According to DFT (PBEsol), a vanadium substitutional on W in barium tungstate (BaWO4) in C2/c, no. 15 (site fraction 1/4) (remark: doubtful: it relaxed to a cell whose proportions differ from the given one's by over 8%) has an energy of substitution of 1.73 eV.
According to DFT (r2SCAN), a Ga_{Pt} center (next to 8 Cu and 4 Mo) in Mo3Pt2Cu3 in P-4m2, no. 115 (site fraction 1/8) has an energy of substitution of 0.71 eV.
At the DFT (r2SCAN) level, a Be_{Ni} center (14-fold site) in dinickel germanide (Ni2Ge) in P63/mmc, no. 194 (site fraction 1/24) shows an energy of substitution of 0.17 eV.
At the rev-vdW-DF2 level, a Nb_{V} center in Ta2V3Co in R-3m, no. 166 (site fraction 1/12) (remark: doubtful: it includes the strain energy of another functional's geometry) shows an energy of substitution of 0.71 eV.
At the hybrid DFT (HSE06) level, a Bi_{Se} center in a sheet of tin(IV) selenide (SnSe2) (site fraction 1/24) (remark: doubtful: it includes the strain energy of another functional's geometry) shows an energy of substitution of 2.20 eV.
According to TM, an Ag_{Fe} center (site 3 of 4) in Fe9CoPt2 in P4/mmm, no. 123 (site fraction 1/18) (remark: doubtful: it includes the strain energy of another functional's geometry) has an energy of substitution of 1.01 eV.
At the TM level, a Ga_{Ge} center in SnGe2As4 in P-42m, no. 111 (site fraction 1/8) (remark: doubtful: it includes the strain energy of another functional's geometry) shows an energy of substitution of -0.03 eV.
According to DFT (r2SCAN), a Ga_{Cr} center in C15 NbCr2 (site fraction 1/16) has an energy of substitution of -1.06 eV.
According to hybrid DFT (HSE06), a Cd_{Ag} center in PtAg3 in Pm-3m, no. 221 (site fraction 1/24) has an energy of substitution of -0.85 eV.
According to DFT (r2SCAN), a Si_{Al} center in Ti2MnPt2CuAl2 in P-4m2, no. 115 (site fraction 1/8) has an energy of substitution of 0.91 eV.
According to LAK, a Li_{Ta} center in KTO (KTaO3) in Pm-3m, no. 221 (site fraction 1/8) (remark: doubtful: it includes the strain energy of another functional's geometry) has an energy of substitution of 13.63 eV.
According to GAM, a Sb_{P} center (next to 4 Cu and 3 Zr) in Zr2Cu2P3 in P-1, no. 2 (site fraction 1/12) (remark: doubtful: it includes the strain energy of another functional's geometry) has an energy of substitution of 1.88 eV.
According to optB88-vdW, Sn substituting for Ge in Cs2GeClBr5 in I4mm (1 in 4) (remark: doubtful: it includes the strain energy of another functional's geometry) has an energy of substitution of -1.04 eV.
At the DFT (PBEsol) level, a N_{O} center (next to 1 H and 1 P) in ferroelectric RDP (RDP) (site fraction 1/16) (remark: doubtful: the cell isn't fully relaxed) shows an energy of substitution of 4.82 eV.
According to DFT (r2SCAN), Bi substituting for Te in a sheet of Te2SeO7 (1 in 8) has an energy of substitution of 0.53 eV.
At the AM05 level, a Re_{Al} center in copper aluminate spinel (site fraction 1/8) (remark: doubtful: it includes the strain energy of another functional's geometry) shows an energy of substitution of 3.74 eV.
At the PET-OMat-S (machine-learned potential) level, a Ge_{Si} center in Cu2HgSiS2Se2 in Fmm2, no. 42 (site fraction 1/4) shows an energy of substitution of 0.57 eV.
According to DFT (PBEsol), a Ni_{Co} center in Y2RuCo in P4/mmm, no. 123 (site fraction 1/8) has an energy of substitution of -0.67 eV.
According to PET-MAD-S 1.6 (machine-learned potential), Zn substituting for Mg in Mg2WRh3 in P4/mmm (1 in 8) has an energy of substitution of -0.04 eV.
According to SevenNet-0 (machine-learned potential), I substituting for Te (next to 3 Ca and 3 Sr) in SrCa2Te3 in P-3m1 (1 in 12) has an energy of substitution of -0.25 eV.
At the PET-OMat-S (machine-learned potential) level, Cu substituting for Mn in V3CrMn in C2/c (1 in 6) shows an energy of substitution of 1.39 eV.
At the SevenNet-0 (machine-learned potential) level, a Pb_{Nb} center in NbAu2 in P6/mmm, no. 191 (site fraction 1/9) shows an energy of substitution of 1.29 eV.
At the hybrid DFT (HSE06) level, a Nb_{V} center in MgV2O4 in I41/amd, no. 141 (site fraction 1/8) (remark: doubtful: it includes the strain energy of another functional's geometry) shows an energy of substitution of 1.41 eV.
According to rMS-RPBEl, a Zr_{Y} center in Y3Pt2Au3 in P31m, no. 157 (site fraction 1/9) (remark: doubtful: it includes the strain energy of another functional's geometry) has an energy of substitution of 0.59 eV.